Simulation summary

Task: estimate the r2SCAN meta-GGA result for BeMn$_3$O$_6$ (No. 146).
Answer: calculated electronic band gap 0.94 eV

Q: What does HSE06 hybrid DFT give for YPdP (No. 194) (on the lattice of LaPdP)?
A: The calculated electronic band gap is 0.00 eV.

Q: What does rVV10 give for Hf$_2$VS$_3$Se$_3$ (No. 156)?
A: The calculated electronic band gap is 0.00 eV.

Task: estimate the DFT-LDA result for ordered Sc$_2$In$_{0.5}$Ga$_{0.5}$ (No. 38).
Answer: calculated electronic band gap 0.00 eV

Q: What does GGA-PBEsol give for SrLuAgSe$_3$ (No. 12)?
A: The calculated electronic band gap is 0.63 eV.

Task: estimate the DD-r2SCANH result for ordered Hf$_{0.5}$Zr$_{0.5}$O$_2$ (No. 119) (+0.75% biaxial strain in the (001) plane).
Answer: calculated electronic band gap 6.58 eV

Q: What does DFT-LDA give for Pt2CuGa (Pmmm)?
A: The calculated electronic band gap is 0.00 eV.

Q: What does r2SCAN+rVV10 give for tetragonal scheelite BiVO4 (I41/a) (+3% biaxial strain in the (110) plane, other dimensions held)?
A: The calculated electronic band gap is 2.51 eV.

Q: What does PBEsol+DMFT give for Nb$_2$RuCu (No. 123)?
A: The calculated electronic band gap is 0.00 eV.

Task: estimate the BEEF-vdW result for ordered Ba$_{0.5}$Ca$_{0.5}$As (No. 187) (remark: doubtful: the gap is so narrow that the bands may be crossed or inverted).
Answer: calculated electronic band gap 0.02 eV

Q: What does DD-RSH-CAM+SOC give for orthorhombic Bi$_2$SiO$_5$ (No. 36) (+2.4% shear strain between [001] and [010])?
A: The calculated electronic band gap is 4.67 eV.

Q: What does HSE06 hybrid DFT give for Hg$_3$Zn$_3$S$_5$Se (No. 156) (on the lattice of Cd3Zn3S5Se)?
A: The calculated electronic band gap is 1.37 eV.